Relaxed structures from a DFT study of Y on Ga's site in Ga3AlAs4 (P-43m)

They can include metastable forms and reference structures, such as a clean host or a free molecule. Learned potentials proposed many of the starting structures, and made any amorphous part.

A periodic cell (Al6As24Ga17Y), relaxed in r2SCAN with forces of up to 0.14 eV/Å left:
48
Lattice="-5.6712 -5.6712 5.6712 -5.6712 5.6712 5.6712 -5.6712 0 -11.3425" pbc="T T T"
As -9.954 -1.457 -7.057
As -7.213 1.251 -6.961
Ga -8.464 -2.857 -5.69
Al -5.674 -0.054 -5.624
Ga -8.552 2.812 -5.649
As -9.816 -4.4 -4.366
As -4.24 1.398 -4.258
As -7.082 -1.455 -4.21
As -9.946 1.408 -4.23
Y -11.35 -2.786 -2.815
Ga -5.667 -2.832 -2.779
Ga -2.834 -0.019 -2.838
Ga -8.441 0.054 -2.833
Ga -11.342 2.841 -2.833
As -4.248 -1.409 -1.394
As -12.737 1.409 -1.437
As -7.038 1.457 -1.416
As -9.922 4.252 -1.415
As -9.762 -1.252 -1.254
Al -5.667 0.004 0.004
Ga -8.508 2.832 -0.008
Ga -8.455 -2.838 0.052
Al -11.326 0.055 0.051
As -12.73 -1.454 1.385
As -4.242 1.404 1.409
As -7.089 4.262 1.392
As -7.064 -1.401 1.452
As -9.925 1.464 1.46
Ga -11.312 -2.832 2.806
Ga -14.13 -0.061 2.826
Ga -2.884 -0.068 2.84
Ga -8.501 0.019 2.835
Ga -5.668 2.843 2.778
Ga -5.694 -2.838 2.863
As -9.943 -1.396 4.219
As -7.08 1.466 4.209
As -4.253 4.221 4.212
As -7.099 -4.274 4.255
As -12.766 1.404 4.26
Ga -8.554 -2.839 5.614
Al -5.681 0.056 5.62
Al -5.665 5.623 5.628
Al -11.345 0.004 5.667
Ga -8.5 2.832 5.674
As -7.237 -1.262 6.924
As -9.965 1.454 7.084
As -7.086 4.25 7.085
Ga -8.561 0.049 8.499

A periodic cell (Al6As24Ga17Y, charge +2), relaxed in r2SCAN with forces of up to 0.10 eV/Å left:
48
Lattice="-5.6712 -5.6712 5.6712 -5.6712 5.6712 5.6712 -5.6712 0 -11.3425" pbc="T T T"
Ga -8.517 -0.05 -8.48
As -7.154 1.277 -6.962
Ga -8.463 -2.846 -5.682
Al -5.65 -0.066 -5.611
Ga -8.51 2.813 -5.636
As -9.765 -4.435 -4.352
As -7.081 -1.467 -4.211
As -9.921 1.405 -4.209
As -4.227 1.376 -4.238
As -12.753 4.243 -4.245
Y -11.547 -2.757 -3.111
Ga -8.48 -0.017 -2.808
Ga -2.827 -0.046 -2.829
Ga -5.656 2.766 -2.847
Ga -11.336 2.852 -2.828
As -9.881 -1.399 -1.367
As -4.267 -1.423 -1.412
As -12.726 1.398 -1.432
As -7.071 1.404 -1.405
As -9.914 4.228 -1.403
Ga -8.513 -2.854 0.022
Al -11.31 -0.005 0.016
Al -5.676 -0.022 0.01
Ga -8.5 2.81 -0.013
As -12.708 -1.468 1.416
As -7.11 -1.409 1.422
As -9.933 1.436 1.425
As -4.249 1.389 1.431
As -7.097 4.231 1.411
Ga -5.738 -2.812 2.848
Ga -8.512 0.013 2.814
Ga -5.663 2.837 2.787
Ga -14.109 -0.088 2.858
Ga -11.343 2.798 2.876
As -9.973 -1.379 4.202
As -7.13 1.471 4.214
As -4.242 4.199 4.24
As -7.083 -4.283 4.254
As -4.275 -1.467 4.27
As -12.777 1.396 4.273
Ga -8.577 -2.904 5.594
Al -5.606 0.1 5.586
Al -11.359 -0.004 5.683
Ga -8.511 2.851 5.691
Al -5.657 5.618 5.65
As -7.459 -1.03 6.711
As -10.002 1.489 7.076
Ga -8.618 0.102 8.553

A periodic cell (Al6As24Ga17Y, charge -2), relaxed in r2SCAN:
48
Lattice="-5.6712 -5.6712 5.6712 -5.6712 5.6712 5.6712 -5.6712 0 -11.3425" pbc="T T T"
As -9.938 -1.434 -7.062
As -7.22 1.25 -6.909
Ga -8.455 -2.871 -5.717
Al -5.673 -0.074 -5.609
Ga -8.566 2.802 -5.627
As -9.85 -4.356 -4.395
As -4.256 1.404 -4.26
As -12.736 4.237 -4.257
As -7.073 -1.496 -4.213
As -9.955 1.392 -4.219
Y -11.37 -2.768 -2.773
Ga -5.662 -2.847 -2.761
Ga -8.447 0.017 -2.828
Ga -2.842 0.001 -2.843
Ga -11.344 2.806 -2.828
As -4.256 -1.38 -1.396
As -12.73 1.379 -1.441
As -7.05 1.463 -1.42
As -9.935 4.248 -1.421
As -9.745 -1.261 -1.21
Al -5.667 0.016 0.005
Ga -8.511 2.855 -0.007
Ga -8.434 -2.847 0.062
Al -11.312 0.067 0.061
As -12.745 -1.425 1.382
As -4.236 1.396 1.412
As -7.089 4.287 1.401
As -7.041 -1.395 1.463
As -9.909 1.469 1.464
Ga -11.336 -2.813 2.789
Ga -2.856 -0.053 2.841
Ga -14.168 -0.023 2.803
Ga -8.498 0.001 2.834
Ga -5.671 2.839 2.767
Ga -5.674 -2.823 2.878
As -7.088 -4.278 4.249
As -9.961 -1.394 4.213
As -7.089 1.47 4.207
As -4.252 4.2 4.214
As -12.771 1.384 4.261
Ga -8.562 -2.846 5.602
Al -5.681 0.068 5.604
Al -5.664 5.611 5.614
Al -11.343 0.005 5.668
Ga -8.496 2.859 5.662
As -7.225 -1.281 6.88
As -9.955 1.463 7.081
Ga -8.546 0.017 8.47

A periodic cell (Al6As24Ga17Y, charge -2, atomic moments summing to 0.7 μB), relaxed in r2SCAN with forces of up to 0.11 eV/Å left:
48
Lattice="-5.6712 -5.6712 5.6712 -5.6712 5.6712 5.6712 -5.6712 0 -11.3425" pbc="T T T"
As -9.952 -1.458 -7.048
As -7.254 1.242 -6.926
Ga -8.44 -2.867 -5.71
Al -5.676 -0.052 -5.627
Ga -8.575 2.814 -5.632
As -9.824 -4.344 -4.366
As -4.25 1.407 -4.258
As -12.742 4.249 -4.254
As -7.075 -1.465 -4.219
As -9.961 1.394 -4.216
Y -11.387 -2.774 -2.762
Ga -5.665 -2.839 -2.78
Ga -8.438 0.037 -2.834
Ga -2.841 -0.009 -2.843
Ga -11.343 2.827 -2.828
As -12.72 1.376 -1.453
As -4.255 -1.399 -1.398
As -7.04 1.469 -1.416
As -9.931 4.262 -1.424
As -9.716 -1.272 -1.239
Al -11.3 0.037 0.028
Al -5.666 0.016 0.003
Ga -8.507 2.853 -0.013
Ga -8.425 -2.848 0.073
As -12.738 -1.435 1.368
As -4.244 1.403 1.412
As -7.086 4.271 1.399
As -7.039 -1.395 1.465
As -9.916 1.463 1.45
Ga -11.333 -2.818 2.795
Ga -2.884 -0.076 2.842
Ga -14.147 -0.035 2.807
Ga -8.498 0.018 2.833
Ga -5.669 2.841 2.784
Ga -5.68 -2.837 2.87
As -7.096 -4.278 4.246
As -9.96 -1.396 4.205
As -7.079 1.461 4.22
As -4.257 4.227 4.224
As -12.76 1.396 4.265
Ga -8.57 -2.853 5.588
Al -5.686 0.036 5.636
Al -5.658 5.64 5.642
Al -11.34 0.004 5.666
Ga -8.495 2.85 5.669
As -7.254 -1.292 6.9
As -9.961 1.463 7.077
Ga -8.55 0.03 8.475

A periodic cell (Al6As24Ga17Y, charge -1, atomic moments summing to 0.4 μB), relaxed in r2SCAN with forces of up to 0.13 eV/Å left:
48
Lattice="-5.6712 -5.6712 5.6712 -5.6712 5.6712 5.6712 -5.6712 0 -11.3425" pbc="T T T"
As -9.95 -1.45 -7.051
As -7.203 1.253 -6.945
Ga -8.464 -2.87 -5.695
Al -5.668 -0.062 -5.616
Ga -8.553 2.801 -5.646
As -9.84 -4.38 -4.371
As -4.241 1.399 -4.26
As -12.747 4.247 -4.254
As -7.077 -1.474 -4.214
As -9.946 1.401 -4.227
Y -11.361 -2.775 -2.801
Ga -5.665 -2.84 -2.771
Ga -8.438 0.041 -2.83
Ga -2.837 -0.017 -2.838
Ga -11.342 2.822 -2.833
As -4.256 -1.394 -1.393
As -12.738 1.398 -1.438
As -7.039 1.466 -1.416
As -9.929 4.251 -1.42
As -9.761 -1.258 -1.243
Ga -8.449 -2.839 0.049
Al -5.67 0.009 0.005
Ga -8.511 2.846 -0.007
Al -11.32 0.064 0.054
As -12.734 -1.444 1.377
As -4.235 1.395 1.41
As -7.087 4.275 1.395
As -7.056 -1.397 1.455
As -9.915 1.465 1.462
Ga -11.317 -2.822 2.794
Ga -2.872 -0.062 2.849
Ga -14.147 -0.048 2.81
Ga -8.502 0.005 2.836
Ga -5.668 2.838 2.769
Ga -5.69 -2.83 2.873
As -9.953 -1.395 4.222
As -7.089 1.47 4.206
As -4.255 4.207 4.214
As -7.094 -4.279 4.255
As -12.771 1.39 4.258
Ga -8.552 -2.841 5.615
Al -5.683 0.067 5.611
Al -5.666 5.618 5.623
Al -11.343 0.007 5.668
Ga -8.497 2.849 5.67
As -7.228 -1.266 6.909
As -9.963 1.463 7.083
Ga -8.561 0.037 8.489

A periodic cell (Al6As24Ga17Y, charge +1, atomic moments summing to 0.6 μB), relaxed in r2SCAN with forces of up to 0.11 eV/Å left:
48
Lattice="-5.6712 -5.6712 5.6712 -5.6712 5.6712 5.6712 -5.6712 0 -11.3425" pbc="T T T"
As -7.187 1.284 -7.028
Ga -8.484 -2.86 -5.728
Al -5.69 -0.048 -5.664
Ga -8.542 2.806 -5.686
As -9.832 -4.411 -4.411
As -9.951 1.406 -4.264
As -4.257 1.385 -4.268
As -7.094 -1.464 -4.249
Ga -2.837 -0.036 -2.859
Ga -8.41 0.091 -2.895
Ga -11.342 2.843 -2.861
Ga -5.672 -2.823 -2.797
Y -11.144 -2.721 -2.707
As -12.746 1.405 -1.471
As -4.25 -1.419 -1.416
As -7.028 1.472 -1.42
As -9.932 4.244 -1.437
As -9.597 -1.08 -1.092
Al -5.662 -0.004 -0.014
Ga -8.51 2.845 -0.026
Ga -8.427 -2.895 0.071
Al -11.386 0.092 0.076
As -12.741 -1.467 1.385
As -4.244 1.397 1.389
As -7.082 4.247 1.389
As -7.043 -1.403 1.457
As -9.909 1.474 1.453
Ga -5.671 -2.877 2.849
Ga -11.289 -2.822 2.804
Ga -14.159 -0.059 2.801
Ga -2.869 -0.059 2.805
Ga -8.501 0.011 2.83
Ga -5.662 2.818 2.775
As -7.104 -4.287 4.227
As -9.919 -1.409 4.227
As -4.275 -1.446 4.245
As -12.766 1.393 4.229
As -7.082 1.444 4.211
As -4.255 4.211 4.197
Ga -8.524 -2.86 5.62
Al -5.696 0.016 5.619
Al -5.689 5.604 5.598
Al -11.344 -0.013 5.65
Ga -8.508 2.817 5.654
As -7.178 -1.349 6.973
As -9.947 1.423 7.061
As -7.095 4.232 7.06
Ga -8.544 0.009 8.47

A periodic cell (Al12As48Ga35Y), relaxed in r2SCAN:
96
Lattice="5.6712 11.3425 5.6712 5.6712 5.6712 -11.3425 -5.6712 11.3425 -5.6712" pbc="T T T"
Ga 0.001 14.181 -14.177
As 1.411 15.606 -12.757
Al -0.004 11.347 -11.345
Ga 2.832 14.185 -11.343
Al -0.02 16.971 -11.297
Al 5.667 17.015 -11.343
Ga 2.878 19.859 -11.298
As 4.117 10.063 -10.06
As 1.391 12.791 -9.935
As 7.087 12.759 -9.925
As -1.427 15.569 -9.891
As 4.255 15.598 -9.926
As 1.412 18.43 -9.93
As 7.084 18.425 -9.925
As 4.283 21.277 -9.9
Y 5.676 8.497 -8.497
Ga -2.826 11.344 -8.512
Ga 2.79 11.389 -8.511
Ga 0.002 14.178 -8.503
Ga 5.672 14.18 -8.505
Ga 2.835 17.015 -8.509
Ga 5.671 19.841 -8.504
Ga 2.835 22.691 -8.501
Ga 8.503 22.686 -8.507
As 1.418 9.921 -7.09
As -1.38 12.746 -7.11
As 4.255 12.759 -7.087
As 1.42 15.596 -7.092
As 7.089 15.597 -7.084
As 4.253 18.426 -7.088
As 1.415 21.27 -7.089
As 7.06 21.272 -7.109
As 4.253 24.109 -7.085
As 4.096 6.941 -6.937
As 7.232 10.081 -6.946
Al -0.011 5.676 -5.658
Ga -2.833 8.505 -5.675
Al 0.011 11.339 -5.672
Ga -2.786 14.174 -5.72
Ga 2.835 14.178 -5.673
Ga 8.511 14.182 -5.664
Al -0.002 17.004 -5.682
Al 5.669 17.011 -5.67
Ga 2.835 19.847 -5.677
Ga 8.465 19.851 -5.713
Ga 2.783 8.5 -5.615
Al 5.683 11.391 -5.624
As -4.105 12.613 -4.406
As -1.382 9.901 -4.266
As 4.256 9.928 -4.256
As 1.417 12.76 -4.254
As -1.415 15.598 -4.254
As 4.252 15.596 -4.256
As 9.928 15.605 -4.252
As 1.423 18.41 -4.276
As 7.085 18.427 -4.254
As 4.256 21.269 -4.263
As 1.386 7.078 -4.212
As 7.083 12.798 -4.213
Ga 0.028 19.848 -2.872
Ga 0 2.834 -2.834
Ga 2.831 5.665 -2.825
Ga -0.001 8.511 -2.826
Ga 5.669 8.506 -2.835
Ga -2.788 11.294 -2.844
Ga 2.827 11.334 -2.834
Ga 0.004 14.18 -2.833
Ga 5.638 14.176 -2.808
Ga 2.837 17.01 -2.836
Ga 8.45 16.961 -2.825
Ga -2.782 17.069 -2.83
Ga 5.666 19.848 -2.839
As 1.43 21.242 -1.456
As 1.408 4.254 -1.407
As -1.429 7.12 -1.439
As 4.251 7.087 -1.416
As 1.412 9.927 -1.409
As 4.234 12.742 -1.408
As -1.419 12.761 -1.419
As 1.417 15.599 -1.412
As 7.043 15.573 -1.396
As 4.254 18.427 -1.417
As -1.375 18.474 -1.419
Al -0.017 5.715 -0.037
Ga 2.834 8.507 0.001
Al 5.668 11.339 0.001
Ga 2.831 14.174 0.007
Ga 8.501 14.176 0.004
Al 0.005 17.022 -0.001
Al 0.016 22.638 -0.047
As 4.253 9.926 1.413
As 7.085 12.755 1.418
As 4.249 15.595 1.422
As 1.419 18.435 1.417
Ga 2.835 11.341 2.835
As 4.256 12.755 4.257

A periodic cell (Al6As24Ga17Y), relaxed in HSE06:
48
Lattice="-5.6712 -5.6712 5.6712 -5.6712 5.6712 5.6712 -5.6712 0 -11.3425" pbc="T T T"
As -7.225 1.241 -6.948
Ga -8.463 -2.854 -5.694
Al -5.673 -0.057 -5.622
Ga -8.552 2.815 -5.645
As -9.8 -4.414 -4.382
As -4.242 1.4 -4.257
As -7.085 -1.454 -4.209
As -9.946 1.409 -4.232
Y -11.35 -2.792 -2.819
Ga -5.668 -2.831 -2.783
Ga -2.834 -0.015 -2.838
Ga -8.443 0.055 -2.83
Ga -11.342 2.837 -2.834
As -4.249 -1.409 -1.398
As -12.737 1.409 -1.436
As -7.039 1.456 -1.415
As -9.923 4.248 -1.416
As -9.752 -1.247 -1.243
Al -5.665 0.004 0.004
Ga -8.505 2.834 -0.006
Ga -8.452 -2.838 0.057
Al -11.323 0.057 0.052
As -12.73 -1.451 1.387
As -4.243 1.407 1.409
As -7.088 4.262 1.396
As -7.062 -1.4 1.453
As -9.923 1.464 1.459
Ga -11.315 -2.831 2.808
Ga -14.129 -0.061 2.829
Ga -2.885 -0.067 2.838
Ga -8.502 0.017 2.835
Ga -5.668 2.842 2.783
Ga -5.692 -2.836 2.862
As -9.945 -1.398 4.218
As -7.083 1.465 4.21
As -4.251 4.222 4.211
As -7.096 -4.273 4.254
As -4.282 -1.453 4.282
As -12.764 1.406 4.261
Ga -8.555 -2.838 5.611
Al -5.684 0.056 5.619
Al -5.666 5.619 5.625
Al -11.345 0.004 5.667
Ga -8.502 2.834 5.673
As -7.248 -1.254 6.913
As -9.965 1.454 7.084
As -7.086 4.247 7.086
Ga -8.561 0.052 8.496

A periodic cell (Al6As24Ga17Y, charge +2), relaxed in HSE06 with forces of up to 0.12 eV/Å left:
48
Lattice="-5.6712 -5.6712 5.6712 -5.6712 5.6712 5.6712 -5.6712 0 -11.3425" pbc="T T T"
Ga -8.515 -0.044 -8.477
As -7.137 1.295 -6.985
Ga -8.464 -2.849 -5.68
Al -5.657 -0.061 -5.619
Ga -8.503 2.809 -5.642
As -9.777 -4.425 -4.344
As -4.232 1.381 -4.253
As -7.083 -1.466 -4.209
As -9.92 1.407 -4.206
As -12.75 4.251 -4.242
Y -11.542 -2.749 -3.112
Ga -8.482 -0.017 -2.801
Ga -2.835 -0.038 -2.834
Ga -5.646 2.765 -2.84
Ga -11.336 2.853 -2.825
As -9.895 -1.409 -1.377
As -4.264 -1.421 -1.41
As -12.723 1.39 -1.432
As -7.073 1.411 -1.404
As -9.916 4.237 -1.407
Ga -8.512 -2.85 0.015
Al -11.306 -0.008 0.016
Al -5.679 -0.022 0.004
Ga -8.509 2.814 -0.011
As -12.698 -1.472 1.418
As -7.101 -1.416 1.418
As -9.938 1.436 1.432
As -4.253 1.383 1.428
As -7.103 4.228 1.417
Ga -5.733 -2.819 2.847
Ga -8.504 0.009 2.811
Ga -5.666 2.829 2.787
Ga -14.108 -0.083 2.854
Ga -11.345 2.801 2.882
As -7.081 -4.29 4.25
As -9.964 -1.37 4.212
As -7.131 1.466 4.223
As -4.252 4.191 4.248
As -4.272 -1.471 4.268
As -12.775 1.393 4.275
Ga -8.572 -2.916 5.597
Al -5.601 0.097 5.588
Al -11.366 -0.01 5.689
Ga -8.509 2.854 5.696
Al -5.658 5.625 5.654
As -7.466 -1.027 6.709
As -10 1.48 7.069
Ga -8.626 0.095 8.56

A periodic cell (Al6As24Ga17Y, charge -2), relaxed in HSE06 with forces of up to 0.12 eV/Å left:
48
Lattice="-5.6712 -5.6712 5.6712 -5.6712 5.6712 5.6712 -5.6712 0 -11.3425" pbc="T T T"
As -9.93 -1.44 -7.061
As -7.206 1.254 -6.916
Ga -8.459 -2.882 -5.708
Al -5.667 -0.069 -5.609
Ga -8.562 2.796 -5.634
As -9.869 -4.35 -4.386
As -4.248 1.405 -4.26
As -7.077 -1.492 -4.215
As -9.951 1.389 -4.22
As -12.736 4.249 -4.248
Y -11.369 -2.779 -2.771
Ga -5.662 -2.846 -2.766
Ga -8.446 0.021 -2.823
Ga -2.839 -0.009 -2.842
Ga -11.341 2.806 -2.831
As -4.258 -1.384 -1.393
As -12.731 1.381 -1.445
As -7.049 1.468 -1.418
As -9.935 4.255 -1.427
As -9.761 -1.264 -1.218
Al -5.673 0.012 0.004
Ga -8.516 2.857 -0.009
Ga -8.442 -2.845 0.054
Al -11.319 0.067 0.063
As -12.752 -1.429 1.383
As -4.239 1.4 1.403
As -7.086 4.282 1.395
As -7.045 -1.401 1.46
As -9.908 1.467 1.464
Ga -11.333 -2.814 2.787
Ga -14.173 -0.012 2.802
Ga -8.499 -0.004 2.836
Ga -2.86 -0.041 2.842
Ga -5.673 2.838 2.769
Ga -5.675 -2.824 2.878
As -7.09 -4.278 4.249
As -9.961 -1.399 4.218
As -7.094 1.471 4.209
As -4.254 4.198 4.215
As -12.769 1.386 4.262
Ga -8.551 -2.842 5.606
Al -5.677 0.067 5.599
Al -5.668 5.614 5.614
Al -11.338 0.007 5.67
Ga -8.492 2.867 5.669
As -7.207 -1.286 6.889
As -9.949 1.462 7.085
Ga -8.543 0.011 8.471

A periodic cell (Al6As24Ga17Y, charge -1, net moment 1 μB), relaxed in HSE06:
48
Lattice="-5.6712 -5.6712 5.6712 -5.6712 5.6712 5.6712 -5.6712 0 -11.3425" pbc="T T T"
As -9.946 -1.451 -7.06
As -7.217 1.243 -6.933
Ga -8.463 -2.867 -5.695
Al -5.666 -0.061 -5.617
Ga -8.554 2.804 -5.644
As -9.825 -4.393 -4.384
As -4.243 1.401 -4.258
As -12.75 4.243 -4.255
As -7.079 -1.467 -4.213
As -9.946 1.404 -4.227
Y -11.36 -2.786 -2.803
Ga -5.667 -2.839 -2.778
Ga -8.441 0.043 -2.827
Ga -2.836 -0.016 -2.838
Ga -11.343 2.822 -2.833
As -4.256 -1.399 -1.398
As -12.738 1.4 -1.437
As -7.041 1.461 -1.416
As -9.927 4.246 -1.419
As -9.753 -1.251 -1.232
Al -5.666 0.008 0.005
Ga -8.507 2.845 -0.006
Ga -8.448 -2.839 0.055
Al -11.322 0.062 0.056
As -12.736 -1.444 1.384
As -4.239 1.403 1.409
As -7.086 4.271 1.399
As -7.054 -1.396 1.457
As -9.916 1.464 1.459
Ga -11.32 -2.823 2.799
Ga -2.874 -0.059 2.843
Ga -14.145 -0.046 2.817
Ga -8.502 0.009 2.836
Ga -5.668 2.839 2.779
Ga -5.688 -2.83 2.869
As -9.952 -1.394 4.218
As -7.087 1.467 4.211
As -4.253 4.213 4.215
As -7.094 -4.276 4.252
As -12.768 1.397 4.261
Ga -8.554 -2.84 5.61
Al -5.68 0.062 5.611
Al -5.669 5.617 5.622
Al -11.345 0.005 5.667
Ga -8.5 2.848 5.67
As -7.238 -1.26 6.899
As -9.963 1.459 7.083
Ga -8.559 0.04 8.486

A periodic cell (Al6As24Ga17Y, charge +1, net moment 1 μB), relaxed in HSE06 with forces of up to 0.13 eV/Å left:
48
Lattice="-5.6712 -5.6712 5.6712 -5.6712 5.6712 5.6712 -5.6712 0 -11.3425" pbc="T T T"
As -7.177 1.293 -7.04
Ga -8.486 -2.866 -5.72
Al -5.691 -0.044 -5.669
Ga -8.541 2.803 -5.692
As -9.849 -4.392 -4.387
As -7.081 -1.472 -4.252
As -9.955 1.406 -4.266
As -4.261 1.38 -4.264
Ga -2.829 -0.027 -2.85
Ga -8.413 0.08 -2.909
Ga -11.342 2.841 -2.859
Ga -5.666 -2.832 -2.796
Y -11.157 -2.701 -2.693
As -12.751 1.403 -1.476
As -4.243 -1.421 -1.417
As -7.038 1.457 -1.422
As -9.932 4.251 -1.439
As -9.59 -1.078 -1.086
Al -5.655 -0.004 -0.018
Ga -8.509 2.845 -0.03
Ga -8.429 -2.909 0.066
Al -11.394 0.09 0.072
As -12.744 -1.472 1.38
As -7.057 -1.393 1.439
As -4.24 1.398 1.389
As -9.906 1.464 1.443
As -7.087 4.25 1.389
Ga -5.681 -2.866 2.838
Ga -11.298 -2.827 2.804
Ga -14.157 -0.056 2.797
Ga -2.874 -0.06 2.812
Ga -8.502 0.011 2.834
Ga -5.663 2.821 2.772
As -7.094 -4.279 4.236
As -4.282 -1.455 4.25
As -9.927 -1.411 4.225
As -12.76 1.385 4.228
As -7.08 1.448 4.213
As -4.254 4.213 4.195
Ga -8.523 -2.852 5.621
Al -5.695 0.014 5.618
Al -5.681 5.608 5.606
Al -11.342 -0.014 5.655
Ga -8.502 2.821 5.664
As -7.161 -1.358 6.978
As -9.95 1.426 7.065
As -7.089 4.24 7.068
Ga -8.541 0.002 8.461

A periodic cell (Al6As24Ga17Y), relaxed in DD-RSH-CAM:
48
Lattice="-5.6712 -5.6712 5.6712 -5.6712 5.6712 5.6712 -5.6712 0 -11.3425" pbc="T T T"
As -9.958 -1.452 -7.052
As -7.209 1.247 -6.958
Ga -8.464 -2.857 -5.691
Al -5.674 -0.053 -5.624
Ga -8.553 2.812 -5.65
As -9.819 -4.404 -4.369
As -4.243 1.394 -4.261
As -7.078 -1.451 -4.215
As -9.95 1.404 -4.233
Y -11.35 -2.786 -2.815
Ga -5.667 -2.831 -2.779
Ga -2.834 -0.02 -2.838
Ga -8.441 0.053 -2.834
Ga -11.342 2.841 -2.833
As -4.253 -1.404 -1.388
As -12.733 1.404 -1.433
As -7.034 1.453 -1.412
As -9.927 4.257 -1.41
As -9.766 -1.247 -1.249
Al -5.667 0.005 0.004
Ga -8.508 2.831 -0.008
Ga -8.455 -2.839 0.051
Al -11.327 0.056 0.051
As -12.726 -1.45 1.38
As -7.059 -1.397 1.447
As -4.245 1.4 1.406
As -7.085 4.266 1.387
As -9.929 1.46 1.456
Ga -11.312 -2.832 2.806
Ga -14.13 -0.062 2.826
Ga -2.884 -0.069 2.84
Ga -8.501 0.018 2.835
Ga -5.668 2.843 2.777
Ga -5.694 -2.838 2.863
As -9.947 -1.391 4.224
As -7.076 1.462 4.212
As -4.258 4.226 4.218
As -7.095 -4.278 4.259
As -12.762 1.399 4.264
Ga -8.554 -2.839 5.614
Al -5.681 0.057 5.62
Al -5.666 5.625 5.628
Al -11.345 0.005 5.668
Ga -8.5 2.831 5.673
As -7.232 -1.258 6.919
As -9.969 1.45 7.081
As -7.081 4.254 7.08
Ga -8.561 0.048 8.498

A periodic cell (Al6As24Ga17Y, charge +2), relaxed in DD-RSH-CAM with forces of up to 0.19 eV/Å left:
48
Lattice="-5.6712 -5.6712 5.6712 -5.6712 5.6712 5.6712 -5.6712 0 -11.3425" pbc="T T T"
Ga -8.511 -0.042 -8.475
As -7.12 1.302 -6.991
Ga -8.465 -2.849 -5.676
Al -5.656 -0.06 -5.618
Ga -8.498 2.81 -5.644
As -9.789 -4.42 -4.337
As -4.233 1.379 -4.255
As -7.08 -1.463 -4.211
As -9.919 1.405 -4.208
As -12.747 4.254 -4.244
Y -11.555 -2.745 -3.124
Ga -8.486 -0.023 -2.8
Ga -2.834 -0.038 -2.833
Ga -5.644 2.765 -2.838
Ga -11.336 2.853 -2.826
As -9.916 -1.42 -1.389
As -4.267 -1.417 -1.407
As -12.72 1.388 -1.427
As -7.072 1.407 -1.402
As -9.92 4.241 -1.405
Ga -8.518 -2.849 0.009
Al -11.305 -0.01 0.014
Al -5.679 -0.021 0.005
Ga -8.51 2.814 -0.012
As -12.693 -1.469 1.416
As -7.102 -1.415 1.412
As -9.941 1.433 1.428
As -4.254 1.378 1.428
As -7.101 4.23 1.414
Ga -5.733 -2.818 2.845
Ga -8.503 0.01 2.811
Ga -5.667 2.829 2.787
Ga -14.109 -0.083 2.855
Ga -11.345 2.8 2.884
As -9.963 -1.367 4.218
As -7.126 1.463 4.227
As -7.075 -4.293 4.253
As -4.273 -1.47 4.271
As -12.774 1.391 4.279
As -4.255 4.192 4.253
Ga -8.571 -2.919 5.598
Al -5.597 0.096 5.588
Al -11.366 -0.01 5.69
Ga -8.508 2.854 5.696
Al -5.658 5.626 5.656
As -7.463 -1.022 6.706
As -10.001 1.477 7.066
Ga -8.626 0.093 8.565

A periodic cell (Al6As24Ga17Y, charge -2), relaxed in DD-RSH-CAM with forces of up to 0.19 eV/Å left:
48
Lattice="-5.6712 -5.6712 5.6712 -5.6712 5.6712 5.6712 -5.6712 0 -11.3425" pbc="T T T"
As -9.929 -1.438 -7.057
As -7.193 1.256 -6.92
Ga -8.462 -2.881 -5.703
Al -5.664 -0.068 -5.608
Ga -8.56 2.798 -5.64
As -9.883 -4.345 -4.381
As -4.249 1.404 -4.261
As -12.732 4.253 -4.251
As -7.075 -1.487 -4.216
As -9.952 1.39 -4.224
Y -11.369 -2.781 -2.767
Ga -5.662 -2.845 -2.765
Ga -8.452 0.018 -2.826
Ga -2.838 -0.011 -2.841
Ga -11.342 2.808 -2.83
As -4.259 -1.384 -1.389
As -12.731 1.381 -1.441
As -7.049 1.459 -1.417
As -9.938 4.258 -1.425
As -9.773 -1.266 -1.221
Al -5.672 0.011 0.004
Ga -8.516 2.855 -0.013
Ga -8.446 -2.846 0.05
Al -11.322 0.068 0.065
As -12.754 -1.426 1.381
As -4.239 1.399 1.401
As -7.086 4.281 1.391
As -7.045 -1.4 1.455
As -9.911 1.468 1.462
Ga -11.335 -2.814 2.789
Ga -14.178 -0.01 2.801
Ga -8.5 -0.003 2.836
Ga -2.856 -0.04 2.841
Ga -5.673 2.84 2.768
Ga -5.673 -2.824 2.877
As -9.962 -1.397 4.222
As -7.091 1.471 4.21
As -4.255 4.203 4.214
As -7.088 -4.278 4.251
As -12.769 1.384 4.263
Ga -8.548 -2.841 5.608
Al -5.674 0.067 5.599
Al -5.669 5.616 5.613
Al -11.339 0.006 5.67
Ga -8.492 2.865 5.672
As -7.191 -1.292 6.892
As -9.95 1.455 7.084
Ga -8.537 0.008 8.471

A periodic cell (Al6As24Ga17Y, charge -1, net moment 1 μB), relaxed in DD-RSH-CAM:
48
Lattice="-5.6712 -5.6712 5.6712 -5.6712 5.6712 5.6712 -5.6712 0 -11.3425" pbc="T T T"
As -9.946 -1.448 -7.056
As -7.204 1.246 -6.938
Ga -8.466 -2.867 -5.692
Al -5.665 -0.061 -5.617
Ga -8.552 2.805 -5.648
As -9.838 -4.388 -4.379
As -4.245 1.4 -4.26
As -12.747 4.247 -4.257
As -7.077 -1.465 -4.215
As -9.948 1.403 -4.231
Y -11.36 -2.785 -2.801
Ga -5.667 -2.838 -2.776
Ga -8.445 0.04 -2.83
Ga -2.836 -0.017 -2.838
Ga -11.343 2.823 -2.832
As -4.257 -1.398 -1.393
As -12.737 1.399 -1.434
As -7.04 1.455 -1.415
As -9.93 4.25 -1.417
As -9.764 -1.254 -1.236
Al -5.666 0.007 0.005
Ga -8.508 2.843 -0.009
Ga -8.452 -2.84 0.051
Al -11.324 0.063 0.057
As -12.736 -1.441 1.381
As -4.24 1.4 1.407
As -7.085 4.272 1.395
As -7.054 -1.395 1.452
As -9.919 1.464 1.458
Ga -11.321 -2.823 2.799
Ga -2.871 -0.058 2.843
Ga -14.149 -0.044 2.817
Ga -8.502 0.008 2.836
Ga -5.668 2.841 2.777
Ga -5.686 -2.83 2.869
As -9.954 -1.393 4.223
As -7.084 1.466 4.212
As -4.254 4.216 4.216
As -7.092 -4.277 4.254
As -12.767 1.394 4.262
Ga -8.55 -2.84 5.613
Al -5.678 0.064 5.61
Al -5.67 5.619 5.621
Al -11.345 0.004 5.668
Ga -8.499 2.846 5.672
As -7.224 -1.264 6.902
As -9.964 1.454 7.081
Ga -8.554 0.037 8.487
